Calculated properties

Task: estimate the r2SCAN result for an O atom (bonded to 1 Ga and 2 Zn; to 2 Ga and 2 Zn without the defect; 3.27 Å from the defect) at an O vacancy (charge 0; the missing O was bonded to 3 Ga; nearest metals Ga at 1.3 Å, Ga at 1.8 Å, Ga at 2.9 Å, Zn at 3.4 Å and Ga at 3.5 Å) in amorphous GaZnO_x (Ga/Zn = 2/1) (remark: not checked against measurements; a learned potential made the glass; includes a lasting rearrangement of the glass; with the core hole its sign may differ).
Answer: O 1s BE shift (initial state only) vs. mean O BE of the defect-free film -0.48 eV and initial-state ΔBE(O 1s) vs. the same atom without the defect -0.33 eV

Q: What does rev-vdW-DF2 give for SiH4* decomposition to SiH3* and H* on the (211) face of iridium carrying 1.6 acetylacetonate groups per square nanometer (1.82 nm² cell, acac: acetylacetonate) (remark: this method missed its lab check on clean surfaces' barriers; a bond is so stretched that an adsorbate may be little more than its pieces; the layer rearranges into a higher form than its reference, and a lower one may exist; an adsorbed state may be short-lived; the layer has a lower arrangement that the search missed; counts from the reactant's rearranged layer; the search may have missed a lower arrangement of the layer; the saddle is mainly another motion than the bond's breaking; further bonds break past the saddle)?
A: The reverse Ea relative to isolated adsorbed products is 3.06 eV.

Q: What does ωB97X-D3(BJ) give for the reactant complex of the gas-phase reaction Hf(MeCp)2(CH3)2 + Si(OH)2(OSiH3)2 → Hf(OSi(OH)(OSiH3)2)(MeCp)2(CH3) + CH4 (singlet; second reactant: a molecular model of a geminal silanol; surface modeled: silica)?
A: The ΔS with respect to the free reactants at 298 K and 1 bar is -194.2 J/(mol K) and the Hirshfeld charge of the first reactant fragment is 0.06 e.

Q: What does RPBE//rev-vdW-DF2 give for the reaction RuHF4* + H* → RuF4* + H2* on Ru(0001) (remark: the saddle has no imaginary mode on a rigid slab)?
A: The Ea relative to separately adsorbed reactants is 0.95 eV.

Q: What does HSE06 on r2SCAN+rVV10 geometries give for (Mg, Ti) co-doped layered hexagonal AlN with 16.7% Mg and 16.7% Ti on the cation sites, layers held flat (in-plane lattice fixed to that of wurtzite (0001) at -1% biaxial strain, one Al32Mg8Ti8N48 special quasirandom structure) (remark: not checked against measurements)?
A: The VBM relative to the wurtzite film's VBM (anion-aligned) is 0.82 eV and the conduction-band minimum (CBM) position vs. that of the WZ film, with energies lined up at the anions is -0.41 eV.

Task: estimate the r2SCAN on HSE06 geometries result for substitutional Au on the Al site (Au_{Al}) in wurtzite aluminum nitride (space group P63mc) (charge -1, spin 1/2, about C3v symmetry, nucleus: N with 4 Al at 1.88 to 1.91 Å, 4.78 Å from the atom with the most spin, mean of 3 alike).
Answer: ¹⁴N nuclear quadrupole coupling constant -0.13 MHz and atomic spin population (Voronoi partitioning) 0.016 electrons

Q: What does r2SCAN ΔSCF give for a Zn atom (neighbours O at 1.90, 2.01 and 2.05 Å; H at 1.62 Å; nearest metal Zn at 2.97 Å; 1.62 Å from the defect) at an O vacancy holding one H (charge -1; as H on metal; the missing O was bonded to 2 In and 1 Zn; nearest metals Zn at 1.9 Å, In at 2.1 Å, In at 2.2 Å, Zn at 2.6 Å and Zn at 2.9 Å) in amorphous InZnO_x (In/Zn = 1/3) (remark: not checked against measurements; a learned potential made the glass; it may ionize in a larger cell; metals trap two of the electrons, and in HSE06 such forms are almost never as stable as charge +1; without the cell's charged background, about 0.2 eV higher per unit of positive charge)?
A: The Zn 2p XPS binding energy shift vs. the mean over Zn atoms in the defect-free film is -0.06 eV.

Task: estimate the r2SCAN on r2SCAN+rVV10 geometries result for one N2 molecule in amorphous Y2Si2O7 (at one cell's lowest site, centred 2.34 Å from the nearest atom of the undisturbed glass, closest contact N to O 2.45 Å) (remark: not checked against measurements; a learned potential made the glass).
Answer: solution energy (relative to the free gas, negative if bound) 0.82 eV

Task: estimate the HSE06 on r2SCAN+rVV10 geometries result for planar-constrained hexagonal h-ZnS with 8.33% of the cations replaced by Ca (zero stress, one Zn44Ca4S48 special quasirandom structure (SQS)) (remark: this method missed its lab check).
Answer: calculated bandgap energy (counting any defect levels) 2.68 eV

Q: What does r2SCAN+rVV10 give for a free-standing (100) film of 6 cation layers cut from non-polar orthorhombic (Pbcn) ZrO2 (indexed on a 5.0 × 5.6 × 5.2 Å cell, with 1 HF taken up on each face per 29 Å² cell) (remark: not checked against measurements; the Pbcn crystal isn't quite a minimum)?
A: The surface energy (mean of both faces, relative to the crystal and free HF at 0 K) is 0.66 J/m2 and the ΔE vs. bulk m-phase (P21/c) and free HF at 0 K is 342.0 meV per cation.

Q: What does harmonic transition-state theory on rev-vdW-DF2 give for the reaction Cu(P(CH3)3)(Cp)* → Cu(cyclo[CCHCHCHCH])(P(CH3)3)* + H* on Al/Cu-terminated η2-CuAl(001) (axes b < c < a) (remark: this method missed its lab check on barriers)?
A: The log10(kf/s⁻¹) at 200 °C is 3.3, the log10(kf/s⁻¹) at 300 °C is 5.0, the log10(kf/s⁻¹) at 400 °C is 6.3, the log10 kb (s⁻¹ per site, unit coverages) at 300 °C is 0.0 and the log10 of the reactive sticking coefficient at 300 °C is 0.0.

Q: What does HSE06 on r2SCAN geometries give for an O atom (bonded to 2 In, 1 Ga and 1 Zn; 2.73 Å from the defect) at interstitial H (charge -1; as H on metal; nearest metals Ga at 1.6 Å, Zn at 1.8 Å, Ga at 2.8 Å, Ga at 2.9 Å and In at 3.1 Å) in amorphous multicomponent oxide with In, Ga and Zn cations in a mole ratio of 1:4:1 (remark: such values missed their lab check; a learned potential made the glass; usually not the lowest form at this charge; includes a lasting rearrangement of the glass)?
A: The NQCC C_Q for ¹⁷O is 3.02 MHz.

Q: What does HISS give for substitutional Mo on the In site complexed with an In-site vacancy (Mo_{In}–V_{In}) in bixbyite indium oxide (6-fold O-coordinated In site (mean distance 2.18 Å) and 6-fold O-coordinated In site (mean distance 2.19 Å), total magnetic moment 1 μB for q = +1 and 0 μB for q = 0) (remark: one charge is never the lowest (negative U))?
A: The mass-weighted displacement ΔQ between charge states +1 and 0 is 3.10 amu^½ Å and the max. atomic displacement, +1/0 is 0.18 Å.

Task: estimate the RPBE//rev-vdW-DF2 result for the reaction SiH4* → SiH3* + H* on Si-terminated NbSi2(10-12) precovered with 7.8 CH3O per nm² (1.53 nm² cell) (remark: not checked against measurements; the surface itself rearranges; an adsorbed state may be short-lived; it may split as it lands; the layer rearranges into a higher form than its reference, and a lower one may exist).
Answer: energy of reaction with all species adsorbed separately 0.81 eV

Task: estimate the r2SCAN+rVV10 on r2SCAN geometries result for one impact of a neutral 15 eV Ar atom on bare amorphous Al2O3 (incidence along the surface normal, lateral distance 0.79 Å to the O atom 0.6 Å below the top and 0.88 Å to the Al atom 1.2 Å below the top, slab temperature 0 K, at peak projectile force) (remark: not checked against measurements; one trajectory, not a mean; a learned potential made the glass).
Answer: potential energy V (zero for the slab at rest with the projectile far away) 8.78 eV

Q: What does r2SCAN+rVV10 give for one C atom on free-standing monolayer 1H-WSe2 with one Se vacancy in the upper face (at the transition state for passing through) (remark: bonds of the sheet break open)?
A: The largest harmonic wavenumber from the guest-only partial Hessian (sheet frozen) is 929 cm⁻¹ and the harmonic wavenumber ν̃ of the 2nd highest guest mode (rigid membrane) is 559 cm⁻¹.

Q: What does r2SCAN-D4//ωB97X-D3(BJ) give for the gas-phase reaction In(CH3)F2 + HF → InF3 + CH4?
A: The ΔrH(298 K) is -37.2 kJ mol⁻¹.

Q: What does r2SCAN molecular dynamics give for the recoil ejection of Cl from the surface of rearranged form of amorphous Si3N4 with NH2 and NH, then modified (added HCl: 0.9 per nm²) (kick along the outward normal to the Cl atom, which has 1 Cl-Si bond to the surface and lies 0.42 Å below the highest atom, 1.16 nm² cell at 0 K, one trajectory after a recoil of 6.127 eV) (remark: the fragment may still share charge with the slab where its flight was stopped; a learned potential made the glass)?
A: The ΔE_pot at 10.3 fs is 1.03 eV, the ΔE_pot at 19.3 fs is 2.07 eV, the ΔE_pot at 31.3 fs is 3.06 eV, the ΔE_pot at 44.8 fs is 3.73 eV and the ΔE_pot at 59.8 fs is 4.13 eV.

Task: estimate the HSE06 on r2SCAN geometries result for an O atom (bonded to 2 In and 2 Zn; 3.98 Å from the defect) at interstitial H (charge -1; as a hydroxyl; nearest metals Zn at 2.3 Å, Zn at 2.5 Å, In at 2.6 Å, In at 2.6 Å and In at 2.8 Å) in amorphous InZnO_x (In/Zn = 1/2) (remark: such values missed their lab check; a learned potential made the glass; it may ionize in a larger cell; metals trap two of the electrons, and in HSE06 such forms are almost never as stable as charge +1; includes a lasting rearrangement of the glass; the sign means little, as η is near 1).
Answer: NQCC C_Q for ¹⁷O -1.45 MHz

Q: What does rev-vdW-DF2 give for 1,5-cyclooctadiene (cod) on Rh(100) (cod: 1,5-cyclooctadiene) (remark: this method missed its lab check on binding energies)?
A: The harmonic ΔG_ads at 200 °C, 10 Pa is -1.05 eV, the harmonic ΔG_ads at 300 °C, 10 Pa is -0.76 eV and the harmonic ΔG_ads at 400 °C, 10 Pa is -0.48 eV.

Task: estimate the r2SCAN+rVV10 result for a C atom (bonded to 3 H and N; C-N 1.47 Å; one of 2 alike) of intact adsorbed Zr(NMe2)4 on dimerized Si(100) (2×1) with a monolayer of F, one on each dimer atom (at a coverage of 0.85/nm²) (remark: at best metastable, as a reacted form is lower).
Answer: bonded C–H distance 1.09 Å and height z (z = 0 at the top heavy atom of the adsorbate-free surface) 0.3 Å

Q: What does transition-state theory on RPBE with r2SCAN+rVV10's prefactor give for Ti_1 on Mo(211) (remark: the same calculation in r2SCAN+rVV10 missed its lab check on barriers)?
A: The per-path rate constant for hopping in the direction with the second-lowest barrier at 25 °C is 1.5e-22 s⁻¹, the per-path rate constant for hopping in the direction with the second-lowest barrier at 100 °C is 1.3e-15 s⁻¹, the per-path rate constant for hopping in the direction with the second-lowest barrier at 250 °C is 1.1e-07 s⁻¹ and the per-path rate constant for hopping in the direction with the second-lowest barrier at 400 °C is 0.0027 s⁻¹.

Task: estimate the HSE06 (relaxed in HSE06) result for oxygen interstitial defect in amorphous In-Ga-Zn oxide of metal composition In:Ga:Zn = 3:1:2 (remark: a learned potential made the glass; not checked against measurements; it may sooner change its charge at some sites; a lower hop is often missed; the sites that gave a value needn't be typical).
Answer: standard deviation over sites of the lowest single-hop barrier (charge -2, the spare oxide ion moves on) 0.37 eV

Task: estimate the optB88-vdW on rev-vdW-DF2 geometries result for an ordered monolayer of the thiol C12H26S (R-SH → RS* + H*, R = dodecyl, H* on a surface anion) on bare β-Ga2O3(010) (4.37 molecules per nm², 3 per cell) (remark: this kind of calculation missed its lab check; such changes were mostly too negative; includes a rearrangement of the surface).
Answer: ΔΦ (vacuum level shift, no band bending) -2.13 eV

Task: estimate the r2SCAN on HSE06 geometries result for substitutional N on the O site complexed with the Li interstitial (N_{O}–Li_{i}) in monoclinic hafnium oxide (charge -1, spin 1/2, on the O site with 4 Hf at a mean 2.20 Å, about C1 symmetry, nucleus: Hf with 7 O at 2.11 to 2.26 Å and 1 Li at 2.80 Å, with the most spin) (remark: hardly checked against measurements for such a metal; this charge is never the stable one; the orbital term is left out, and may be large; the isotropic part lacks core polarization).
Answer: ¹⁷⁷Hf isotropic hyperfine parameter a_iso -26.7 MHz and ¹⁷⁷Hf dipolar HFC A_dip (A∥ = A_iso + 2A_dip) 5.51 MHz

Task: estimate the HSE06 ΔSCF result for an O atom (bonded to 3 Hf at 1.99 to 2.19 Å; 2.8 Å from the defect's centre; 2.9 Å into the amorphous HfO2 from the SiO2/HfO2 interface nearest the channel's upper face) at an O vacancy (charge 0; 4.5 Å into the amorphous HfO2 from the SiO2/HfO2 interface nearest the channel's upper face) in a stack of HfO2/SiO2 on Si(001) (remark: atoms' shifts narrowly missed their lab check; one small model of the interface; includes this model's interface dipole).
Answer: O 1s XPS peak shift on the binding-energy scale, measured from the mean position inside the defect-free amorphous SiO2 covering the top of the channel -1.49 eV

Q: What does PBEsol on rescaled r2SCAN geometries give for the V_Si–I complex in titanium monosilicide (space group Pnma) (7 Ti and 3 Si around I, counting Si vacancy formation relative to pure Si, I supplied by HI with loss of H2) (remark: not checked against measurements)?
A: The energy of solution ΔE_sol (ZPE not included) is 3.97 eV and the E_sol incl. r2SCAN ZPE is 3.99 eV.

Task: estimate the RPBE result for a 3-atom platinum cluster on oxygen-covered W(110) (1/2 monolayer, three-fold hollows, 2×1) (most stable configuration found, no reaction with the surface) (remark: the same calculation in r2SCAN+rVV10 missed its lab check; rests on an intact structure that is metastable against reacting with the surface).
Answer: energy gain per atom on clustering of isolated adatoms (positive if clustering is favourable) 0.12 eV, E_detach (one atom to an isolated adatom) 0.30 eV, formation energy per atom relative to the bulk metal 0.00 eV and per-atom atomization energy of the supported cluster, to free atoms and the bare surface 4.83 eV

Q: What does ωB97M-V/SMD//B3LYP-D4 give for the first intermediate of the wet-etch step in which aqueous HF breaks the Si-N bond of the silicon nitride cluster SiF3-N(SiH3)2 (2 further explicit waters, etchant at 1 mol/L, associative path; at this point: adduct)?
A: The WBI(Si–N_leaving) is 0.75, the IAO-derived charge of the silicon center is 2.00 e and the IAO atomic charge on the departing N atom is -1.34 e.

Task: estimate the HSE06 result for a Ga-on-As antisite complexed with substitutional Si on the As site (Ga_{As}–Si_{As}) in ZB gallium arsenide (charge 0, spin 1/2, about C1 symmetry, nucleus: As with 4 Ga at 2.46 to 2.48 Å, 3.82 Å from the atom with the most spin) (remark: sensitive to the k-mesh; the isotropic part lacks core polarization; in a test radical the isotropic part was over 25% off the all-electron value).
Answer: ⁷⁵As A-tensor principal value closest to zero 8.61 MHz, ⁷⁵As hyperfine principal component A2 (ordered by magnitude) 11.2 MHz and largest-magnitude principal value of the ⁷⁵As hyperfine tensor 54.1 MHz

Q: What does ωB97M-V/SMD//B3LYP-D4 give for the first intermediate in the aqueous cleavage of the Si-N bond of Si(OSiH3)3-NHSiH3 (a cluster model of silicon oxynitride) by HF2⁻ with NH4⁺ (3 further explicit waters, etchant at 1 mol/L, its parts already together, associative path; at this point: adduct)?
A: The WBI(Si–N_leaving) is 0.73, the IAO-derived charge of the silicon center is 1.84 e, the IAO atomic charge on the departing N atom is -1.16 e and the Wiberg bond index of the newly formed Si–F bond is 0.41.

Q: What does ωB97X-V give for the transition structure for formation of MoH2Cl3 and SiH3Cl via gas-phase ligand exchange of MoHCl4 with SiH4 (S = 1/2 pathway)?
A: The incipient Si–Cl bond distance is 2.52 Å and the MBO(Si···Cl) for the bond being formed is 0.44.